Calculated properties

Q: What does r2SCAN+U give for TaMoO₄ (Cmmm)?
A: The net spin moment is 0.00 μB per atom.

Q: What does DD-r2SCANH with spin-orbit coupling give for Ga2O3 (R-3m)?
A: The calculated E_gap is 5.57 eV.
In the lab, Ga2O3 (β) shows a band gap of 4.6 eV (bulk sample, REELS).

Q: What does r²SCAN give for SrZnSi (P63/mmc)?
A: The formation enthalpy is -0.51 eV/atom.

Task: estimate the r²SCAN result for ZnAl₂ZrN₄ (Pc).
Answer: volumetric mass density 4.65 g/cm3, decomposition energy (negative if stable) 56 meV per atom and cohesion energy 5.51 eV/atom

Q: What does r²SCAN give for Y7ThN8 (Fm-3m)?
A: The bulk modulus B0 is 171 GPa.

Task: estimate the r²SCAN result for WMo₆Be₆B₈ (112̄0) (P6₃/m).
Answer: work function φ 4.40 eV

Q: What does r2SCAN+rVV10 give for NaSn₂O₃(OH)₃ (Cm)?
A: The modulus of rigidity (G) is 35 GPa and the modulus of elasticity is 92 GPa.

Task: estimate the r2SCANh result for Ti8SbSi15O47F (P1).
Answer: net spin moment 0.00 μB per atom

Q: What does r²SCAN give for aluminum selenide (Al₂Se₃) (P6₁)?
A: The formation enthalpy is -1.01 eV/atom.
Experiment gives Al2Se3 (monoclinic, Cc) a formation enthalpy of -566.9 kJ/mol (298.15 K).

Task: estimate the r²SCAN result for FeAl₃₁O₄₈ (P1).
Answer: modulus of rigidity (G) 160 GPa and modulus of elasticity 397 GPa

Q: What does r2SCAN+rVV10 give for YSbBr3 (P-3)?
A: The formation enthalpy is -1.69 eV/atom.

Task: estimate the an optimally tuned hybrid with spin-orbit coupling result for bismuth scandate (BiScO₃) (C2/c).
Answer: calculated E_gap 3.87 eV

Q: What does r²SCAN give for LaCu3Al2 (Cmmm)?
A: The formation enthalpy is -0.40 eV/atom.

Task: estimate the r²SCAN result for Ni₅Pt₃ (Immm).
Answer: bulk modulus B0 229 GPa

Q: What does r2SCAN+rVV10 give for CsPaO₃ (100) (Pm3̄m)?
A: The ionization potential (IP) is 4.20 eV.

Task: estimate the r2SCAN+rVV10 result for β-indium sulfide.
Answer: modulus of rigidity (G) 23 GPa and modulus of elasticity 60 GPa